Simulation summary

[DFT-PBEsol] pilsenite (Bi4Te3) (R-3m), Be substituting for Bi (3-fold site), 1 in 16: substitution energy E_sub = 2.00 eV
[HSE12s] Zr2PdAl(110) surface (No. 123), 4.2 Å film (remark: doubtful: it includes the strain energy of another functional's geometry): E_surf = 1.63 J m⁻²